beta-antimony tetroxide in #15, (001) facet, film thickness 9.1 Å by PBEsol => vacuum work function 6.35 eV
PtNiSi2 in Pmn21, (100) surface, 7.0 Å film by PW91 => vacuum work function 4.89 eV
HfPtGe2 in Pmn21, (100) surface, 5.8 Å film by PBE => vacuum work function 4.34 eV
SnCuO2, 2D form by LDA (remark: doubtful) => vacuum work function 5.55 eV
HfTi3N4 in #12, (010) facet, film thickness 4.6 Å by PBEsol => vacuum work function 3.32 eV
VNbN2 in #187, (11-20) facet, film thickness 7.1 Å by PBEsol => vacuum work function 4.02 eV
rutile molybdenum dioxide in #136, (100) facet, film thickness 11.5 Å by PBEsol => vacuum work function 4.45 eV; vs measured: MoO2 (P21/c): work function = 5.9 eV (photoemission spectroscopy)
Ni2B in I4/mcm, (101) surface, 6.5 Å film by LDA => vacuum work function 4.88 eV
BaGa4Sn in #156, (11-20) facet, film thickness 9.5 Å by LDA => vacuum work function 3.32 eV
TiMoN in #119, (100) facet, film thickness 4.2 Å by r²SCAN => vacuum work function 3.69 eV
MoCrSi2 in P21, (001) surface, 4.7 Å film by PBEsol (remark: doubtful) => vacuum work function 4.20 eV
Ir2Al9 in #14, (001) facet, film thickness 13.1 Å by RPBE => vacuum work function 4.25 eV